Simulation summary

Task: estimate the r2SCAN+rVV10 result for a freestanding polar orthorhombic (Pmn2_1) HfO2 (010) slab with 6 cation layers (orientation given for a 3.4 × 5.1 × 3.8 Å bulk cell, each surface carrying 2 adsorbed H2O per 26 Å²) (remark: this method missed its lab check).
Answer: specific surface energy (mean of both faces, relative to the crystal and free H2O at 0 K) 0.06 J/m² and E_ads per H2O on the clean slab (negative if exothermic) -1.012 eV

Q: What does RPBE on rescaled PBEsol geometries give for the (40-43) surface of Co [P63/mmc] (unreconstructed, terrace ending in a close pair of planes, vicinal to (10-11), second lowest-energy edge termination in PBEsol, whose least coordinated atom is Co with 6 neighbours) (remark: not checked against measurements)?
A: The specific surface energy is 2.27 J/m².
Experimentally, Co (phase not stated) has a mean surface energy of 1.95 J/m² (at melting point).

Task: estimate the r2SCAN on r2SCAN+rVV10 geometries result for a freestanding GaN thin film with (100) surfaces and 8 cation layers derived from the Fm-3m rocksalt structure (double-sided adsorption, 2 H2O per side per (2×2) cell of 36 Å²) (remark: the same calculation in r2SCAN+rVV10 missed its lab check; it may have no barrier to the lower form; only metastable).
Answer: specific surface energy (mean of both faces, relative to the crystal and free H2O at 0 K) -1.43 J/m² and E_ads per H2O on the clean slab (negative if exothermic) -2.796 eV

Q: What does one-shot HSE06 on r2SCAN+rVV10 orbitals and geometries give for an unsupported 6-cation-layer slab model of the rutile (P42/mnm) GeO2 (101) surface (2×1 in-plane cell, 2 excess O bonded as peroxide on each of the two surfaces per 46 Å²) (remark: not checked against measurements)?
A: The specific surface energy (mean of both faces, relative to the crystal and free O2 at 0 K) is 2.10 J/m², the energy with respect to bulk rutile (P42/mnm) and gas-phase O2 at 0 K is 506.8 meV per cation, the energy of the peroxide-bearing film minus that of the bare film and the O2 consumed, per added O is 0.725 eV and the IP − IP_bare (each from the bulk valence band edge and averaged over both faces) is 1.33 eV.

Q: What does PBEsol on r2SCAN+rVV10 geometries give for a free-standing (110) film of 6 cation layers cut from tetragonal (P42/nmc) ZrO2 (indexed on a 3.6 × 3.6 × 5.2 Å cell, with 2 × (O added as a peroxide) on each face per 26 Å² cell) (remark: not checked against measurements; it may have no barrier to the lower form; only metastable)?
A: The specific surface energy (mean of both faces, relative to the crystal and free O2 at 0 K) is 1.65 J/m², the total energy referenced to the bulk monoclinic (P21/c) crystal and isolated O2 molecules at T = 0 K is 533.2 meV per cation and the magnitude of the vacuum-level step across the film is 0.01 eV.

Q: What does r2SCAN on r2SCAN+rVV10 geometries give for a free-standing (001) film of 10 cation layers cut from rutile (P42/mnm) TiO2 (2×2 cell, with 8 HF taken up on each face per 84 Å² cell) (remark: not checked against measurements)?
A: The specific surface energy (mean of both faces, relative to the crystal and free HF at 0 K) is -1.09 J/m² and the E_ads per HF on the clean slab (negative if exothermic) is -1.658 eV.